Calculated properties

We ran DFT-PBEsol on a neutral N-on-Al antisite (site 2 of 3) in Al6N5P in P31m (36-atom cell, from the pure elements) and found that its E$_{f}$ is 9.2 eV.
We ran r2SCAN+SOC on a neutral silicon vacancy (Vac$_\text{Si}$) (next to 4 Si and 8 Ti) in ordered Zr$_{0.5}$Ti$_{1.5}$VSi$_{3}$ in Pm (24-atom supercell, elemental reference states) (remark: doubtful: it includes the strain energy of another functional's geometry) and found that its E$_{f}$ is 1.7 eV.
We ran MACE-MPA-0 (machine-learned potential) on a neutral aluminum vacancy (VAl) (site 6 of 7) in ordered Ga$_{0.125}$Al$_{0.875}$P$_{0.5}$As$_{0.5}$ in P1 (32-atom supercell, elemental reference states) and found that its E$_{f}$ is 3.5 eV.
We ran DFT-r2SCAN on a neutral vanadium vacancy (Vac$_\text{V}$) in TaNb$_{4}$VC$_{3}$ in P1 (36-atom supercell, elemental reference states) and found that its E$_{f}$ is 4.6 eV.